Calculated properties

At the r2SCAN+rVV10 level, the band of the scissor of AsH2 bonded to Si (one mode per cell) at the reacting site after the step AsH3(g) → AsH2* + H* (at the two atoms of one dimer (bare Si and bare Si)) on clean, 2×1-reconstructed (001) face of silicon (2.4 nm² surface cell) (remark: the product may have lower forms) shows a harmonic vibrational frequency of 970 cm^-1 and a harmonic frequency of the deuterated isotopologue (D replacing H) of 690 cm^-1.

At the PBEsol at r2SCAN's lattice level, F on the O site adjacent to a Si-site vacancy in low quartz (O₂Si) (charge 0, C1 symmetry, local vibrational mode: the 2nd highest of 2, mainly a stretch of Si-F, in a phonon gap) (remark: its lab check passed, but had no case like this) shows a harmonic frequency of 942 cm^-1.